DFT results

| Crystal | Symmetry | System | Method | Remark | Result |
|---|---|---|---|---|---|
| SiO2/4H-SiC(11-20) stack | - | Si atom (bonded to 2 O at 1.62 to 1.84 Å and 2 C at 1.85 to 1.87 Å; 1.9 Å from the defect's centre; 0.7 Å into the 4H-SiC from the interface) at a C vacancy (charge +2; 0.8 Å into the 4H-SiC from the interface) in a stack | r²SCAN ΔSCF on HSE06 geometries | atoms' shifts narrowly missed their lab check; one small model of the interface; atoms move off their sites; the frozen core made Si's shifts 12% too large in test molecules | Si 2p core-level shift (CLS) referenced to the average binding energy inside the 4H-SiC with the defect absent 2.82 eV |
| nitrided SiO2 on Si(001) | - | Si atom (bonded to 2 N at 1.71 to 1.72 Å and 2 Si at 2.32 to 2.37 Å; bonded to the added N; 1.3 Å into the Si from the interface) at a regular Si-Si bond with added N (charge -1; 1.0 Å into the Si from the interface) in a stack | HSE06 ΔSCF | atoms' shifts narrowly missed their lab check; one small model of the interface; the frozen core made Si's shifts 12% too large in test molecules | silicon 2p core-electron binding energy relative to its average inside the Si with the defect absent 0.22 eV |
| HfO2/SiO2 bilayer on (001)-oriented Si0.75Ge0.25 epitaxially strained to the Si lattice | - | Si atom (bonded to 1 O at 1.63 Å, 1 S at 1.99 Å and 2 Ge at 2.45 to 2.46 Å; bonded to the added S; 0.1 Å into the Si0.75Ge0.25 from the Si0.75Ge0.25/SiO2 interface at the channel's lower face) at a Si dangling bond (backed by two Ge and one O) with added S (charge 0; spin moment 1 μB; 0.8 Å into the amorphous SiO2 from the Si0.75Ge0.25/SiO2 interface at the channel's lower face) in a stack | HSE06 ΔSCF | atoms' shifts narrowly missed their lab check; one small model of the interface; the alloy is an ordered stand-in; the mean of any spin-split line; includes a move of the unpaired electrons, which photoemission may not show; the frozen core made Si's shifts 12% too large in test molecules | Si 2p binding energy shift with respect to the same atom without the defect -0.53 eV |
| 4H-SiC | P63mc | interstitial Ni, 4H polytype, charge 0, atom: Si with 4 C at 1.86 to 1.97 Å and 1 Ni at 2.26 Å, 2.3 Å from the defect | PBEsol ΔSCF on r²SCAN geometries | such values missed their lab check; the frozen core may make Si's shifts 10 to 20% too large | ΔE_B(Si 2p) relative to the same site in the perfect lattice 0.11 eV; Si 2p core-level shift with respect to the site-averaged pristine bulk value 0.09 eV |